Calculated properties

Ti6MnP2 [P-62m], (10-10) face, slab thickness = 17.6 Å
functional: PET-OMat-S (machine-learned potential)
γ_surf: 1.66 J/m^2

Mg6S5Se [C2/m], (010) surface, 16.6 Å film
functional: r2SCAN+D3(BJ)
EA: 2.98 eV

Ni6Zn2C [P4/mmm], P substituting for C, 1 in 4
functional: BEEF-vdW
electronic DOS in a window of about ±0.4 eV centered on the Fermi energy: 0.663 states/eV per atom

MoRhPt [I4mm]
functional: r2SCAN+SOC
electronic DOS in a window of about ±0.2 eV centered on the Fermi energy: 0.768 states/eV per atom
average v_F: 4.924 10⁵ m/s

hR24-tungsten triboride
functional: DFT (PBEsol)
frequency of the lowest Γ-point optical mode (negative values denote imaginary frequencies): 190.5 1/cm

Ti2AlSn [P4/mmm], Hf_Ti defect, 1 in every 16 substituted
functional: HSEsol
electronic DOS in a window of about ±0.4 eV centered on the Fermi energy: 0.466 states/eV per atom

Ti2AgCu3 [P3m1], (11-20) face, slab thickness = 6.7 Å
functional: r2SCAN meta-GGA
electronic DOS in a window of about ±0.2 eV centered on the Fermi energy: 0.815 states/eV per atom

Heusler FeCo2In [Fm-3m]
functional: DFT-LDA
magnetic moment: 1.27 μB/atom